compound & symmetry & functional & remark & hole conductivity effective mass (directional harmonic mean) [mₑ] \\
\hline
InGa3Sb3As & R3m & EV93 & doubtful: the gap is so narrow that the bands may be inverted & 0.056 \\